First-principles data

Within HSE06, rhombohedral As1 Be1 K2 P1 Rb2 [R3m, rhombohedral] (uniaxial strain ∥ [11-20]: -3%) is found to have a calculated band gap of 1.49 eV.